HSE06 gives a germanium atom occupying a gallium lattice site (Ge_Ga) in α-GaN a net spin magnetic moment ms at defect charge +1 of 0 μ_B.

HSE06 gives a vacancy–magnesium defect pair (Va_Ga–Mg_Ga) in zincblende GaAs in F-43m, No. 216 (remark: Mg_Ga–v_Ga(0) can rearrange into a lower defect; the host may rearrange around Mg_Ga–v_Ga(0); Mg_Ga–v_Ga can rearrange into a lower defect) a net spin magnetic moment ms at defect charge 0 of 0 μ_B.

HSE06 predicts that a vacancy–nitrogen defect pair (Va_Ga–N_O) in monoclinic InGaZnO4 in P2/m, No. 10 (ordered alloy phase) (remark: the host may rearrange around N_O–v_Ga(+1)) has a net spin magnetic moment ms at defect charge +1 of 1 μ_B.

HSE06 predicts that In on Hf's site next to Y on Hf's site in monoclinic HfO2 in P21/c (remark: the host may rearrange around In_Hf–Y_Hf(0)) has a net spin magnetic moment ms at defect charge 0 of 0 μ_B.

HSE06 gives an antimony–indium defect pair (Sb_Si–In_Si) in diamond cubic Si in Fd-3m, No. 227 a net spin magnetic moment ms at defect charge 0 of 0 μ_B.

HSE06 gives Ge on Al's site in α-Al2O3 in R-3c (remark: some electrons of Ge_Al(-3) may be the host's own) a net spin magnetic moment ms at defect charge -3 of 0 μ_B.

HSE06 gives N on O's site next to N on O's site in beta-Ga2O3 in C2/m a net spin magnetic moment ms at defect charge +3 of 1 μ_B, a net spin magnetic moment ms at defect charge +2 of 0 μ_B, a net spin magnetic moment ms at defect charge 0 of 0 μ_B and a net spin magnetic moment ms at defect charge -2 of 0 μ_B.

HSE06 gives a zirconium–boron defect pair (Zr_Si–B_Si) in quartz (SiO2) in P3221, No. 154 (remark: the host may rearrange around B_Si–Zr_Si(+1)) a net spin magnetic moment ms at defect charge +1 of 2 μ_B.

HSE06 gives a lithium–magnesium defect pair (Li_i–Mg_Zn) in zincite (ZnO) a net spin magnetic moment ms at defect charge +1 of 0 μ_B.

HSE06 gives a scandium–niobium defect pair (Sc_Zr–Nb_Zr) in monoclinic ZrO2 in P21/c, No. 14 a net spin magnetic moment ms at defect charge +1 of 1 μ_B, a net spin magnetic moment ms at defect charge 0 of 0 μ_B, a net spin magnetic moment ms at defect charge -1 of 1 μ_B and a net spin magnetic moment ms at defect charge -2 of 2 μ_B.

HSE06 predicts that interstitial H in 3C-SiC in F-43m has a net spin magnetic moment ms at defect charge +1 of 0 μ_B and a net spin magnetic moment ms at defect charge -1 of 0 μ_B.

HSE06 gives a nitrogen–fluorine defect pair (N_O–F_O) in rutile GeO2 (remark: F_O–N_O(+4) may not be converged) a net spin magnetic moment ms at defect charge +4 of 0 μ_B.